First-principles data

Formula  Symmetry  Functional  Volume per atom [Å^3/atom]
Sc2ZrAlSi  P4/mmm  PBEsol  23.4
Al2InPSb2  P3m1  LDA  27.1
yttrium gallium iodide YGaI4  C2/m  LDA  36.5
intermetallic Nb2PdAl3  P63/mmc  r2SCAN  15.6
Sn2NbS4Se2  C2/m  r²SCAN+D3(BJ)  23.4
intermetallic Yb2AgAuIn4  Amm2  r2SCAN  23.3
V5Se2S2  C2/m  r2SCAN  14.9
La3NPBi  P21/m  r2SCAN  31.3
hafnium molybdenum platinum silicide Hf2MoPtSi2  Pmn21  PET-MAD-S 1.6 (machine-learned potential)  16.3
BiZnTiLa2AsO2  I212121  PBEsol  20.1
hafnium tantalum vanadium carbide Hf2Ta3VC6  C2/m  r2SCAN  11.2
ordered Hf0.5Zr0.5Au  P4mm  LDA  18.6